Calculated properties

## bare Mo(110), surface Mo atom (bonded to 10 Mo, and to O of the adsorbate; 0.2 Å above the adsorbate-free surface's top heavy atom; one of 3 alike) beside intact adsorbed Hf(OEt)4, coverage 0.65 per nm²
PBEsol ΔSCF on r²SCAN+rVV10 geometries results
remark: its lab check passed, but had no case like this
BE(Mo 3d5/2) relative to the Fermi edge with single-line experimental calibration: 227.94 eV
Mo 3d5/2 CLS relative to the substrate component: 0.04 eV